{"formula": "tetragonal InNiPt₂", "sg": "P4/mmm", "xc": "PBEsol", "formation energy [eV/atom]": -0.31}
{"formula": "monoclinic WSnO₅", "sg": "Cm", "xc": "r²SCAN+rVV10", "remark": "doubtful: it includes the strain energy of another functional's geometry", "formation energy [eV/atom]": -1.99}
{"formula": "Ga4P2AsSb", "sg": "P-42m", "xc": "PBEsol", "formation energy [eV/atom]": -0.26}
{"formula": "monoclinic Tl₂CaCl₄", "sg": "C2/m", "xc": "r2SCAN", "formation energy [eV/atom]": -1.85}
{"formula": "Fr6Te2SeS", "sg": "P3", "xc": "optB86b-vdW", "remark": "doubtful: it includes the strain energy of another functional's geometry", "formation energy [eV/atom]": -1.01}
{"formula": "rhombohedral ScAl₃O₆", "sg": "R-3", "xc": "r2SCAN", "formation energy [eV/atom]": -3.22}
{"formula": "trigonal Sn₂NiAuPd", "sg": "P3m1", "xc": "MACE-MPA-0 (machine-learned potential)", "formation energy [eV/atom]": -0.25}
{"formula": "Zr4PtGe", "sg": "I422", "xc": "OFR2", "formation energy [eV/atom]": -0.73}
{"formula": "orthorhombic RuB (ruthenium monoboride)", "sg": "Immm", "xc": "SOGGA", "formation energy [eV/atom]": -0.36}
{"formula": "rhombohedral ordered Mg₀.₆Zn₀.₄O", "sg": "R-3m", "xc": "PBEsol", "formation energy [eV/atom]": -2.25}
{"formula": "orthorhombic PtZrSi", "sg": "Pnma", "xc": "PBEsol", "formation energy [eV/atom]": -1.24}
{"formula": "orthorhombic AgCs₂Cl", "sg": "Cmcm", "xc": "PET-MAD-S 1.6 (machine-learned potential)", "formation energy [eV/atom]": -1.08}